Calculated properties

## tetragonal KBaFeH₇ (space group P4̄2₁m, no. 113), NM calculation
r2SCAN results
heat of formation: -0.31 eV per atom

## monoclinic MnPO₄ (space group C2/c, no. 15)
r2SCAN+U+rVV10 results
heat of formation: -2.28 eV per atom